First-principles data

r2SCAN run on europium silver tungsten oxide EuAgW2O8 in C2/m, No. 12 finished: m(Eu) = 5.96 μ_B